Computed values

When I4/mmm Ba2ZrS4(001) covered by Fm-3m MgS(100), coincidence cell 2 is calculated with r2SCAN+rVV10, the separation work is 0.566 J/m^2, the minimum distance across the interface d_min is 2.54 Å and the interfacial dipole energy is 1.29 eV.

When Fm-3m TiN(100) on Amm2 La4O4Se3(100) is calculated with r2SCAN+rVV10 (remark: this method failed a lab check: work of separation), the separation work is 1.11 J/m^2.

We ran r2SCAN+rVV10 on Ag(111) on molybdite-type MoO3(100) (remark: this method failed a lab check: a work of adhesion's change between two substrates) and found that its ideal work of separation (W_sep) is 0.690 J/m^2, its work of adhesion Wad (at most 2γ_metal) is 0.692 J/m^2 and its contact angle is 116 deg.

When La(111) on Ti2N(101) (anti-rutile structure) is calculated with r2SCAN+rVV10, the ideal work of separation (W_sep) is 2.49 J/m^2, the work of adhesion Wad (at most 2γ_metal) is 1.70 J/m^2, the contact angle is 0 deg and the separation between the metal and substrate slabs is 2.10 Å.

When P63/mmc PtSn(10-11) on Fddd TiGe2(001) is calculated with r2SCAN+rVV10, the separation work is 2.67 J/m^2, the minimum distance across the interface d_min is 2.39 Å and the ΔΦ (PtSn relative to TiGe2) is 0.642 eV.

When P63/mmc Ta3AlC2(0001) covered by Fm-3m Al(111) is calculated with r2SCAN+rVV10, the separation work is 4.06 J/m^2, the minimum distance across the interface d_min is 2.68 Å and the ΔΦ (Al relative to Ta3AlC2) is -0.993 eV.

We ran r2SCAN+rVV10 on P6/mmm HfB2(10-11) covered by Fd-3m PrMg2(110) and found that its separation work is 2.80 J/m^2, its minimum distance across the interface d_min is 2.45 Å and its ΔΦ (PrMg2 relative to HfB2) is -1.15 eV.

We ran r2SCAN+rVV10 on C2/c YNbO4(010) covered by P-3m1 Ge2Sb2Te5(0001) and found that its separation work is 0.324 J/m^2, its minimum distance across the interface d_min is 3.20 Å and its interfacial dipole energy is -0.210 eV.

We ran r2SCAN+rVV10 on Fm-3m KH(100) covered by P-3m1 Ho2O2Se(0001) and found that its separation work is 0.418 J/m^2, its minimum distance across the interface d_min is 2.25 Å and its interfacial dipole energy is 1.48 eV.

When Fm-3m Cu(100) covered by Im-3m W(100), coincidence cell 4 is calculated with r2SCAN+rVV10, the separation work is 4.11 J/m^2, the minimum distance across the interface d_min is 2.45 Å and the ΔΦ (W relative to Cu) is -0.473 eV.

When Fm-3m Ag(100) covered by Pnma Nb2C(100) is calculated with r2SCAN+rVV10, the separation work is 2.41 J/m^2, the minimum distance across the interface d_min is 2.53 Å and the ΔΦ (Nb2C relative to Ag) is -0.687 eV.

We ran r2SCAN+rVV10 on Fm-3m Cu(111) covered by Im-3m Li(110) and found that its separation work is 2.02 J/m^2, its minimum distance across the interface d_min is 2.39 Å and its ΔΦ (Li relative to Cu) is -1.71 eV.

When I-42d CuInSe2(101) covered by R3c Ag3AsSe3(11-20) is calculated with r2SCAN+rVV10, the separation work is 0.701 J/m^2, the minimum distance across the interface d_min is 2.62 Å and the interfacial dipole energy is -0.0995 eV.

We ran r2SCAN+rVV10 on P63mc AlN(0001)A covered by Pnnm InS(101) and found that its separation work is 2.34 J/m^2, its minimum distance across the interface d_min is 2.14 Å and its interfacial dipole energy is 1.49 eV.

We ran r2SCAN+rVV10 on Im-3m Ta(110) on R-3m CaGa2As2(11-20), fit 2 (remark: this method failed a lab check: work of separation) and found that its separation work is 2.64 J/m^2.

We ran r2SCAN+rVV10 on Ia-3 Sc2O3(100) covered by I4/mcm W5Si3(100) (remark: this method failed a lab check: work of separation) and found that its separation work is 2.04 J/m^2.

When P63/mmc Al5C3N(0001) covered by P63/mmc Zr(10-11), coincidence cell 2 is calculated with r2SCAN+rVV10 (remark: this method failed a lab check: work of separation), the separation work is 2.69 J/m^2.

We ran r2SCAN+rVV10 on P21/m HfS3(001) covered by P63mc ZnO(11-20) and found that its separation work is 0.392 J/m^2, its minimum distance across the interface d_min is 2.68 Å and its interfacial dipole energy is 0.821 eV.

We ran r2SCAN+rVV10 on I-42d MgSiAs2(100) covered by Fm-3m Au(100), coincidence cell 4 (remark: this method failed a lab check: work of separation) and found that its separation work is 1.65 J/m^2.

When Fm-3m ZrN(100) covered by Fm-3m Ni(100) is calculated with r2SCAN+rVV10, the separation work is 3.09 J/m^2, the minimum distance across the interface d_min is 2.08 Å and the ΔΦ (Ni relative to ZrN) is 2.99 eV.

When I4/mmm In(001) on Cmcm Fe3Al2Si4(021) is calculated with r2SCAN+rVV10, the separation work is 1.76 J/m^2, the minimum distance across the interface d_min is 2.64 Å and the ΔΦ (In relative to Fe3Al2Si4) is -0.385 eV.

We ran r2SCAN+rVV10 on Pm-3n Mo3Ga(110) covered by Im-3m Nb(110) and found that its separation work is 4.69 J/m^2, its minimum distance across the interface d_min is 2.49 Å and its ΔΦ (Nb relative to Mo3Ga) is 0.832 eV.

We ran r2SCAN+rVV10 on Pm-3m SrMg(111) covered by Fm-3m Ag(111) and found that its separation work is 1.68 J/m^2, its minimum distance across the interface d_min is 2.72 Å and its ΔΦ (Ag relative to SrMg) is 1.44 eV.

We ran r2SCAN+rVV10 on R-3m KPrO2(10-14) covered by C2/c CaAl4O7(110) and found that its separation work is 1.81 J/m^2, its minimum distance across the interface d_min is 1.75 Å and its interfacial dipole energy is 1.61 eV.